compound  space group  case  method  remark  result
tetragonal Ca2AgZn3Sn4  P-4m2  neutral vacant Sn site (site 1 of 3), 30-atom cell  DFT-r2SCAN  doubtful: a label or description may not fit the structure that was computed  electronic DOS in a window of about ±0.4 eV centered on the Fermi energy 0.327 states/eV per atom
orthorhombic Pd3Ag  Cmmm  neutral N in an interstitial position, 32-atom cell  v2-sregTM  -  electronic DOS in a window of about ±0.4 eV centered on the Fermi energy 0.934 states/eV per atom
monoclinic Rh3NiB2  C2/m  -  r2SCAN+rVV10  -  electronic DOS in a window of about ±0.4 eV centered on the Fermi energy 0.572 states/eV per atom
triclinic CuAgPbTe3  P1  -  DFT-HSE06  -  electronic DOS in a window of about ±0.4 eV centered on the Fermi energy 0.289 states/eV per atom
monoclinic CaRhGe2  C2/m  Ru dopant on a Rh site, 1 in 8  MS-B86bl  -  electronic DOS in a window of about ±0.4 eV centered on the Fermi energy 0.503 states/eV per atom
tetragonal Ca6MoO8  I4/mmm  In dopant on a Ca site, 1 in 12  PBEsol+U  -  electronic DOS in a window of about ±0.4 eV centered on the Fermi energy 0.092 states/eV per atom; spin polarization near the Fermi level 44.53 %; total spin moment per cell 3.969 μ_B; maximum atom-resolved spin moment 2.144 μ_B
orthorhombic Mg2Rh5B4  Fmmm  N dopant on a B site, 8.33% N  AM05  -  electronic DOS in a window of about ±0.4 eV centered on the Fermi energy 0.217 states/eV per atom
rhombohedral SrB2NbO6  R-3  neutral vacant O site, 30-atom cell  HISS  -  electronic DOS in a window of about ±0.4 eV centered on the Fermi energy 0.163 states/eV per atom
orthorhombic Sr2Ag3Zn  Fmmm  -  DFT-HSE06  -  electronic DOS in a window of about ±0.4 eV centered on the Fermi energy 0.443 states/eV per atom
A15 Ti3Ir  -  -  HSE12  -  electronic DOS in a window of about ±0.4 eV centered on the Fermi energy 0.748 states/eV per atom
monoclinic ordered Zr0.75Ti0.25N  C2/m  O dopant on a N site (next to 2 Ti and 4 Zr), 25% O  HSE12s  -  electronic DOS in a window of about ±0.4 eV centered on the Fermi energy 0.321 states/eV per atom
trigonal ordered Sn0.5Ge0.4375Si0.0625  P3m1  neutral Sn self-interstitial, 48-atom cell  optB88-vdW  -  electronic DOS in a window of about ±0.4 eV centered on the Fermi energy 0.194 states/eV per atom
cubic YIn3N4  Pm-3m  C dopant on a N site (next to 6 In), 6.25% C  DFT-r2SCAN  -  electronic DOS in a window of about ±0.4 eV centered on the Fermi energy 0.300 states/eV per atom
monoclinic Hf3Cr2Mn7  C2/m  neutral vacant Hf site (16-fold site), 36-atom cell  DFT-r2SCAN  doubtful  electronic DOS in a window of about ±0.4 eV centered on the Fermi energy 0.823 states/eV per atom; spin polarization near the Fermi level -16.99 %
Ca2Zn3Ga4Si  P-4m2  neutral Ga-on-Zn antisite (4-fold site), 30-atom cell  DFT-PBEsol  -  electronic DOS in a window of about ±0.4 eV centered on the Fermi energy 0.246 states/eV per atom
tetragonal Ti3Te2  I4/mmm  neutral vacant Te site, 45-atom cell  r2SCAN+rVV10  -  electronic DOS in a window of about ±0.4 eV centered on the Fermi energy 0.828 states/eV per atom
rhombohedral MoRuCoSi3  R3m  As dopant on a Si site (next to 4 Co and 6 Si), 1 in 18  DFT-PBEsol  -  electronic DOS in a window of about ±0.4 eV centered on the Fermi energy 0.370 states/eV per atom
orthorhombic Ta3MoAsP3  Amm2  neutral As self-interstitial, 24-atom cell  MGGAC  doubtful: the average over energy may be far from the value at the Fermi level itself, and can even change the other way  electronic DOS in a window of about ±0.4 eV centered on the Fermi energy 0.364 states/eV per atom
tetragonal HfIrCoAl  I-4m2  -  HISS  -  electronic DOS in a window of about ±0.4 eV centered on the Fermi energy 0.189 states/eV per atom; spin polarization near the Fermi level 97.93 %; maximum atom-resolved spin moment 1.642 μ_B
monoclinic La8RuIrPt2  P2/m  -  optB88-vdW  -  electronic DOS in a window of about ±0.4 eV centered on the Fermi energy 1.016 states/eV per atom
Co3AuN  Pm-3m  -  DFT-HSE06  -  electronic DOS in a window of about ±0.4 eV centered on the Fermi energy 0.234 states/eV per atom; spin polarization near the Fermi level -53.52 %; maximum atom-resolved spin moment 1.854 μ_B
orthorhombic ordered SrSn0.75Ge0.25  Pmm2  -  DFT (LDA)  -  electronic DOS in a window of about ±0.4 eV centered on the Fermi energy 0.434 states/eV per atom
tetragonal Ir2RhAl3  P4/mmm  neutral Al antisite on the Ir site, 24-atom cell  DFT-HSE06  -  electronic DOS in a window of about ±0.4 eV centered on the Fermi energy 0.219 states/eV per atom
tetragonal ditungsten boride (W2B)  I4/mcm  Fe dopant on a W site, 25% Fe  DFT-PBEsol  -  electronic DOS in a window of about ±0.4 eV centered on the Fermi energy 0.622 states/eV per atom; spin polarization near the Fermi level -17.69 %; total spin moment per cell 0.597 μ_B; maximum atom-resolved spin moment 0.635 μ_B
monoclinic La4PdPt3Si4  C2  -  AM05  -  electronic DOS in a window of about ±0.4 eV centered on the Fermi energy 0.666 states/eV per atom
orthorhombic Ti3B4  Immm  Br dopant on a B site (3-fold site), 12.5% Br  DFT-r2SCAN  -  electronic DOS in a window of about ±0.4 eV centered on the Fermi energy 0.296 states/eV per atom
rhombohedral LaCuO3  -  Sc dopant on a La site, 1 in 8  DFT-PBEsol  -  electronic DOS in a window of about ±0.4 eV centered on the Fermi energy 0.278 states/eV per atom
trigonal Ba3YHf2O9  P-3m1  neutral vacant Ba site (site 2 of 2), 30-atom cell  DFT-r2SCAN  -  electronic DOS in a window of about ±0.4 eV centered on the Fermi energy 0.859 states/eV per atom
monoclinic Cu2ZnGeSe3Te  Cm  -  vdW-DF3-opt2  -  electronic DOS in a window of about ±0.4 eV centered on the Fermi energy 0.156 states/eV per atom
Ta4AlC3 MAX phase  -  La dopant on a Ta site (6-fold site), 12.5% La  DFT-r2SCAN  -  electronic DOS in a window of about ±0.4 eV centered on the Fermi energy 0.259 states/eV per atom
YbCr4Al8  I4/mmm  -  DFT-HSE06  -  electronic DOS in a window of about ±0.4 eV centered on the Fermi energy 0.466 states/eV per atom
monoclinic Rh3Ru5  P2/m  -  DFT-r2SCAN  -  electronic DOS in a window of about ±0.4 eV centered on the Fermi energy 1.023 states/eV per atom